Computed values

| Compound | Case | Method | Remark | Result |
|---|---|---|---|---|
| SiO<sub>2</sub> on the polar planes of SiC (4H polytype) | Si atom (bonded to 4 C at 1.84 to 1.92 Å; bonded to the added C; 5.7 Å into the 4H-SiC from the interface at the Si face (0001) of 4H-SiC) at interstitial C (charge +2; 6.8 Å into the 4H-SiC from the interface at the Si face (0001) of 4H-SiC) in a stack | PBEsol ΔSCF on HSE06 geometries | atoms' shifts narrowly missed their lab check; one small model of the interface; the frozen core made Si's shifts 12% too large in test molecules | Si 2p core-level shift (CLS) referenced to the same atom in the defect-free cell 1.18 eV; contribution of initial-state effects to the silicon 2p XPS shift compared with the same atom without the defect 1.29 eV; Si 2p chemical shift due to final-state effects, relative to the same atom in the defect-free system -0.11 eV |
| SiO2 on Si(110) | Si atom (bonded to 1 O at 1.66 Å and 3 Si at 2.34 to 2.40 Å; 5.3 Å from the defect's centre; 0.7 Å into the Si from the interface) at interstitial H (charge +1; 0.1 Å into the amorphous SiO2 from the interface) in a stack | PBEsol ΔSCF on HSE06 geometries | atoms' shifts narrowly missed their lab check; one small model of the interface; the frozen core made Si's shifts 12% too large in test molecules | Si 2p CLS vs. the average BE inside defect-free Si 1.10 eV; initial-state part of ΔE<sub>B</sub>(Si 2p) w.r.t. the mean E<sub>B</sub> of interior sites in the Si with the defect absent 0.76 eV; screening contribution to the Si 2p binding-energy shift with respect to the average inside the silicon without the defect 0.34 eV |
| Si<sub>0.75</sub>Ge<sub>0.25</sub>(110)/SiO<sub>2</sub> heterostructure with the Si<sub>0.75</sub>Ge<sub>0.25</sub> epitaxially strained to Si | Si atom (bonded to 4 O at 1.59 to 1.63 Å; 3.4 Å from the defect's centre; 2.5 Å into the amorphous SiO2 from the interface) at interstitial H (charge -1; 0.1 Å into the Si0.75Ge0.25 from the interface) in a stack | r2SCAN ΔSCF on HSE06 geometries | atoms' shifts narrowly missed their lab check; one small model of the interface; the frozen core made Si's shifts 12% too large in test molecules; includes this model's interface dipole | Si 2p core-level shift (CLS) from the mean binding energy inside the Si<sub>0.75</sub>Ge<sub>0.25</sub> in the absence of the defect 2.81 eV |